DFT results

| Crystal | Theory | Remark | Result | expt. |
|---|---|---|---|---|
| film of cubic SrTiO$_{3}$(110) on orthorhombic HfGeTe$_{4}$(010) | r2SCAN+rVV10 with HSE06 band edges | - | band offset VBM(SrTiO$_{3}$) − VBM(HfGeTe$_{4}$) -2.35 eV; band offset CBM(SrTiO$_{3}$) − CBM(HfGeTe$_{4}$) 0.33 eV | - |
| film of cubic AlAs(110) on cubic Ge(110) | HSE | - | band offset VBM(AlAs) − VBM(Ge) -1.19 eV | the interface of Ge with AlAs: valence band offset 0.93 eV (Ge's edge is the higher, 300 K) |
| film of tetragonal CaGeN$_{2}$(101) on monoclinic SrAl$_{4}$O$_{7}$(100) | r2SCAN+rVV10 with HSE06 band edges | - | band offset VBM(CaGeN$_{2}$) − VBM(SrAl$_{4}$O$_{7}$) 2.01 eV; band offset CBM(CaGeN$_{2}$) − CBM(SrAl$_{4}$O$_{7}$) 0.42 eV | - |
| film of cubic CuBr(110) on tetragonal CuInSe$_{2}$(110) | HSE | not checked against measurements | band offset VBM(CuBr) − VBM(CuInSe$_{2}$) -0.15 eV; band offset CBM(CuBr) − CBM(CuInSe$_{2}$) 1.29 eV | - |
| film of hexagonal CdSe(10-10) on cubic Na$_{2}$Se(111) | r2SCAN+rVV10 with HSE06 band edges | - | band offset VBM(CdSe) − VBM(Na$_{2}$Se) 0.48 eV; band offset CBM(CdSe) − CBM(Na$_{2}$Se) -1.01 eV | - |
| film of tetragonal ZrO$_{2}$(100) on SiC(110) [F-43m] | r2SCAN+rVV10 with HSE06 band edges | - | band offset VBM(ZrO$_{2}$) − VBM(SiC) -3.39 eV; band offset CBM(ZrO$_{2}$) − CBM(SiC) 0.08 eV | the interface of ZrO2 with SiC (4H): conduction band offset 1.6 eV (ZrO2's edge is the higher) |
| R-3 CaPdF6(12-32) on F-43m GaN(110) | r2SCAN+rVV10 with HSE06 band edges | - | band offset VBM(CaPdF$_{6}$) − VBM(GaN) -2.79 eV; band offset CBM(CaPdF$_{6}$) − CBM(GaN) -1.36 eV | - |
| film of rhombohedral BiFeO$_{3}$(11-20) on cubic ZnS(110) | r2SCAN+rVV10 with HSE06 band edges | - | band offset VBM(BiFeO$_{3}$) − VBM(ZnS) -0.87 eV; band offset CBM(BiFeO$_{3}$) − CBM(ZnS) -0.89 eV | - |